DFT results

Task: estimate the DFT (PBEsol) result for F on O's site in bixbyite In2O3 [Ia-3] (charge +1).
Answer: interatomic distance r(F–In) to the 4th closest In atom 2.43 Å and F–In stretching force constant for the 4th nearest In atom 0.4 eV/Å²